Q: What does r2SCAN+rVV10 give for LaBiO in P4/nmm?
A: The signed distance to the hull of all other phases (positive above) is 32 meV atom⁻¹ and the DOS at EF is 0.15 per eV per atom.

Task: estimate the r2SCAN result for Hf₂TiO₆ in Cc.
Answer: signed distance to the hull of all other phases (positive above) 38 meV atom⁻¹

Task: estimate the r2SCAN result for Y₂Be₂SiO₇ in P2₁.
Answer: signed distance to the hull of all other phases (positive above) 34 meV atom⁻¹

Task: estimate the r2SCAN result for ThPd₃ in Pm3̄m.
Answer: signed distance to the hull of all other phases (positive above) 42 meV atom⁻¹ and DOS at EF 0.38 per eV per atom

Q: What does r2SCAN+rVV10 give for HgAsO3I in P-1?
A: The signed distance to the hull of all other phases (positive above) is 22 meV atom⁻¹.

Task: estimate the r2SCAN result for Zr3Ta6C7 in P-31m (remark: with spin-orbit coupling).
Answer: signed distance to the hull of all other phases (positive above) 41 meV atom⁻¹

Q: What does r2SCAN+U give for Cu3Mg16O19 in P1?
A: The signed distance to the hull of all other phases (positive above) is 22 meV atom⁻¹.

Q: What does r2SCAN give for Hf12Re5Os4Ag5 in Cmmm?
A: The signed distance to the hull of all other phases (positive above) is -2 meV atom⁻¹ and the DOS at EF is 0.30 per eV per atom.

Task: estimate the HSEsol result for Cu₁₆Zn₇InSn₈PTe₇Se₂₄ in Cm.
Answer: signed distance to the hull of all other phases (positive above) 24 meV atom⁻¹

Q: What does r2SCAN give for Ir₆In₂PbB₃ in P6̄2m (remark: with spin-orbit coupling)?
A: The signed distance to the hull of all other phases (positive above) is 42 meV atom⁻¹.

Q: What does r2SCAN give for Pb₂HfO₆ in Pbcn?
A: The signed distance to the hull of all other phases (positive above) is 27 meV atom⁻¹ and the cohesion energy is 5.11 eV/atom.

Task: estimate the r2SCAN+U result for VO in Pmmn.
Answer: signed distance to the hull of all other phases (positive above) -2 meV atom⁻¹